Computed values

At the HSE06 level, the (10-10) surface of Y3Ag2Al (space group P-3m1) (13.1 Å film) (remark: doubtful: it includes the strain energy of another functional's geometry) shows a surface energy of 1.16 J m-2.
According to PBEsol, the Al5P3As2(010) surface (space group Cm) (5.9 Å slab) has a surface energy of 0.97 J m-2.
At the PET-OMAD-S (machine-learned potential) level, the CaPtAl4(110) surface (space group Cmcm) (4.0 Å slab) shows a surface energy of 1.23 J m-2.
According to r2SCAN+rVV10, the (110) face of Ba2V2O7 (barium pyrovanadate) (space group C2/m) (6.2 Å slab) (remark: doubtful: the cells may differ in a second way, such as a distortion that only some of them made, so their differences needn't come from the stated change) has a surface energy of 0.60 J m-2.
According to PET-MAD-S 1.6 (machine-learned potential), the SnSi4C(100) surface (space group Imm2) (7.1 Å slab) has a surface energy of 1.13 J m-2.
At the HSE06 level, the (010) surface of Cs2TlAs (space group P21/m) (9.9 Å film) shows a surface energy of 0.16 J m-2.
According to PBEsol+D3(BJ), the bcc strontium(111) surface (13.5 Å slab) (remark: doubtful: it includes the strain energy of another functional's geometry) has a surface energy of 0.56 J m-2.
According to r2SCAN, the (110) surface of Al2GeSe (space group I-42d) (4.1 Å film) has a surface energy of 0.59 J m-2.
According to vdW-DF-C09, the Ti6MoCo5(010) surface (space group Cmmm) (12.5 Å slab) (remark: doubtful: it includes the strain energy of another functional's geometry) has a surface energy of 2.54 J m-2.
According to HSEsol, the Zr4CN3(110) surface (space group P4/mmm) (11.5 Å slab) (remark: doubtful: it includes the strain energy of another functional's geometry) has a surface energy of 1.79 J m-2.
According to PET-OMat-S (machine-learned potential), the FeCo4(110) surface (space group I4/m) (13.2 Å slab) has a surface energy of 2.52 J m-2.
According to HISS, the Sc3As2(010) surface (space group Pnma) (7.7 Å slab) (remark: doubtful: it includes the strain energy of another functional's geometry) has a surface energy of 1.50 J m-2.
At the r2SCAN level, the (100) surface of ZrIn2Ga (space group I4/mmm) (4.1 Å film) shows a surface energy of 1.31 J m-2.
At the r2SCAN+rVV10 level, the La2CrO6(001) surface (space group C2/c) (12.0 Å slab) shows a surface energy of 0.91 J m-2.
At the PBEsol level, the Sc5GaTe4(110) surface (space group I4/m) (12.9 Å slab) shows a surface energy of 0.61 J m-2.
At the r2SCAN level, the K2Hg2AsSb(11-20) surface (space group P3m1) (4.7 Å slab) shows a surface energy of 0.31 J m-2.